Task: estimate the RPBE ΔSCF on r2SCAN+rVV10 geometries result for an N atom (in C6H6N; bonded to H and C, and to 2 Cu of the surface) of the adsorbed product of the step aniline → NHPh* + H* (aniline dissociates at a bond to H) on pristine copper (111) substrate (coverage 1.14 per nm²) (remark: not checked against measurements; the product may have lower forms).
Answer: core-level N 1s binding-energy shift (relative to N bonded to 2 H and C in gaseous aniline, after adding the adsorbate-free surface's work function) -2.71 eV

Q: What does DFT-r2SCAN give for an O atom (bonded to 2 In and 2 Zn; to 2 In and 1 Zn without the defect; 3.79 Å from the defect) at an O vacancy holding one H (charge -1; as H on metal; the missing O was bonded to 4 Zn; nearest metals Zn at 1.3 Å, Zn at 1.7 Å, Zn at 1.7 Å, Zn at 2.8 Å and In at 3.3 Å) in amorphous InZnO_x (In/Zn = 1/3) (remark: not checked against measurements; a learned potential made the glass; it may ionize in a larger cell; metals trap two of the electrons, and in HSE06 such forms are almost never as stable as charge +1; includes a lasting rearrangement of the glass; without the cell's charged background, about 0.2 eV higher per unit of positive charge; with the core hole its sign may differ)?
A: The initial-state O 1s binding energy relative to the average for oxygen in the defect-free film is -0.30 eV and the initial-state chemical shift of the O 1s XPS binding energy from the same atom's defect-free value is -0.07 eV.

Q: What does DFT-HSE06 give for manganese incorporated on the gallium sublattice (MnGa) in InGaZnO$_{4}$ (P2/m, No. 10) (Ga and Zn ordered in rows, charge +1, spin 3/2, about Cs symmetry, nucleus: In with 6 O at 2.13 to 2.26 Å, 3.62 Å from the atom with the most spin, mean of 2 alike) (remark: the sign means little, as η is near 1)?
A: The ¹¹⁵In nuclear quadrupole coupling constant is -164 MHz and the nuclear quadrupole coupling asymmetry η is 0.94.

Task: estimate the DFT-PBEsol result for single-layer GeS with the SnS-type structure (in a form with the cell's two metals shifted opposite ways, on the polar form's lattice) (remark: not checked against measurements).
Answer: energy measured from that of the polar phase 92.11 meV per 4-atom cell

Task: estimate the DFT-HSE06 result for the silicon vacancy (VSi) in alpha-quartz SiO$_{2}$ (P3$_{2}$21, No. 154) (net spin 0 μB at charge 0 and 1 μB at charge -1, in a metastable form at charge -1) (remark: a lower electronic state was found; one charge is never the lowest (negative U); from an extrapolated curve; such values missed their lab check).
Answer: E(q = -1, R$_{eq}$ of q = 0) − E(q = -1, R$_{eq}$ of q = -1) 4.43 eV

Task: estimate the HSE06 on r2SCAN+rVV10 geometries result for a parallel bilayer of CdI2-type ZnCl2 on H-MoTe2 in AbA BcA stacking (sites lettered from the bottom, anions in capitals, strained to a common lattice) (remark: not checked against measurements).
Answer: calculated bandgap 1.54 eV

Q: What does RPBE//rev-vdW-DF2 give for WOCl$_{4}$ (I4, No. 79) (remark: not checked against measurements; has imaginary modes)?
A: The harmonic enthalpy of formation at 298 K from solid W, O$_{2}$ gas at 1 bar and Cl$_{2}$ gas at 1 bar is -1.106 eV atom⁻¹.

Task: estimate the r2SCAN+rVV10 with PBEsol's Born charges and ε∞ result for MgO:Sr (rock salt, 4 Sr_Mg in 16 f.u.) (one quasi-random cell, stress-free, space group P1, pseudocubic axes a ≤ b ≤ c, single domain at 0 K and fixed strain) (remark: not checked against measurements; seems to include a switch that may be irreversible; the cell is polar, so this may be a frozen ferroelectric's response; r2SCAN+rVV10 misses the rise in permittivity seen in real (Be,Mg)O films).
Answer: large-signal permittivity along b over ±1 MV/cm 70.7, polarization change ΔP along b under a field of 1 MV/cm applied in the stiffer sense 2.19 μC cm⁻², energy storage density at 1 MV/cm along b, in the stiffer direction 1.03 J/cm³, field-induced polarization at 1 MV/cm along b in the softer sense 10.15 μC cm⁻² and stored energy density at 1 MV/cm along the b axis for the softer field polarity 1.81 J/cm³